Simulation summary

| Compound | Space group | Case | Method | Remark | Result |
|---|---|---|---|---|---|
| L12 Pd3Sn | Pm-3m | Mn on the Sn site (MnSn), substituted fraction x = 1/8 | DFT (PBEsol) | doubtful: the moment doesn't fit the electron count, so bands are partly filled on this k-mesh | calculated highest occupied to lowest unoccupied eigenvalue gap 0.000 eV |
| Ti2CoZn | P4/mmm | - | DFT (PBEsol) | - | minimum optical phonon frequency ω_min at the Γ point (imaginary modes negative) 120.9 cm-1 |
| TaWIr6 | P4/mmm | neutral Ir vacancy (VIr) (site 2 of 2), 32-atom host supercell | r2SCAN meta-GGA | - | mean outward displacement of first-shell atoms from the defect site -0.034 angstrom; largest host-atom relaxation distance 0.119 angstrom |
| Mo3VS3Te5 | P1 | neutral Te vacancy (site 4 of 5), 24-atom cell, from the pure elements | SevenNet-0 (machine-learned potential) | doubtful: it includes the strain energy of another functional's geometry | E_form 1.82 eV |
| wurtzite ZnO | P6_3mc | Nb on the Zn site (NbZn), substituted fraction x = 1/18 | SevenNet-0 (machine-learned potential) | - | energy of substitution 1.07 eV |
| MgIn2 | Cm | - | HSE06 hybrid DFT | - | calculated band gap 0.00 eV |
| CaTiF6 | Fm-3m | (001) surface, 4.1 Å film | SOGGA | - | ionization energy 8.83 eV |
| Zr3Fe2CoGa3 | P-6 | - | r2SCAN meta-GGA | - | average DOS within approximately ±0.4 eV of the Fermi level 0.778 states/eV per atom; mixing energy relative to ZrCoGa and ZrFeGa in the P-62m structure -1.474 meV atom⁻¹ |
| Pt7In3 | P-1 | Au on the Pt site (AuPt) (site 1 of 4), substituted fraction x = 1/21 | optPBE-vdW | doubtful: it includes the strain energy of another functional's geometry | energy of substitution 0.35 eV |
| RbCl2 | I4/mmm | - | DFT (PBEsol) | - | volume 34.1 Å^3/atom |
| Nb3Ru4Cu | I4/mmm | - | PET-MAD-S 1.6 (machine-learned potential) | - | VRH shear modulus G 86.64 GPa; aggregate Young's modulus Y (VRH) 226.8 GPa; single-crystal elastic constant C11 326.6 GPa; single-crystal elastic constant C12 142.3 GPa; single-crystal elastic constant C13 129.2 GPa; single-crystal elastic constant C33 326.2 GPa |
| Cu2Ni3Sn2(010) surface | Cm | d_slab = 9.7 Å | r2SCAN meta-GGA | - | electron work function 4.54 eV |
| Pd6AlSn2(10-10) surface | P-62m | d_slab = 6.1 Å | HSE06 hybrid DFT | - | calculated band gap 0.00 eV |
| Lu3Ru2Ni | P4/mmm | - | HSE06 hybrid DFT | - | volume 18.3 Å^3/atom |
| BiSb3S2Se2Te2 | Pm | - | rev-vdW-DF2 | - | volume 29.1 Å^3/atom |
| Nb6PtGa | I4/mmm | (100) surface, 9.5 Å film | r2SCAN meta-GGA | - | mean nearest-neighbour (NN) spacing 2.725 angstrom; distance between the top and bottom atomic planes of the slab 7.902 angstrom; shortest interatomic contact 2.663 angstrom |
| YCo2BGe(100) surface | I4mm | d_slab = 5.6 Å | DFT (PBEsol) | - | average DOS within approximately ±0.2 eV of the Fermi level 0.810 states/eV per atom |
| Ni2AgIn | P-3m1 | - | HSE06 hybrid DFT | - | average DOS within approximately ±0.4 eV of the Fermi level 0.451 states/eV per atom |
| ZrW2MoS8 | Cm | - | GFN1-xTB (tight binding) | doubtful: it relaxed to a cell whose proportions differ from the given one's by over 8% | average DOS within approximately ±0.4 eV of the Fermi level 0.350 states/eV per atom |
| Zr4TiC5 | I4/mmm | (110) surface, 9.2 Å film | DFT (PBEsol) | - | electron work function 4.07 eV |
| trirutile-type NiTa2O6 | - | Cd on the Ni site (CdNi), substituted fraction x = 1/4 | optPBE-vdW | - | cell spin magnetic moment 6.001 μB; largest on-site spin moment 1.569 μB |
| B3PAsSb | Cm | - | HSEsol | - | calculated max. energy gap near E_F 1.225 eV; calculated highest occupied to lowest unoccupied eigenvalue gap 1.225 eV |
| AsSe2 | C2/m | sheet, 1 layer | HSE06+D3 | - | conduction band minimum below the vacuum level 3.89 eV |
| AgCu6(010) surface | Immm | d_slab = 7.0 Å | r2SCAN meta-GGA | - | electron work function 4.33 eV |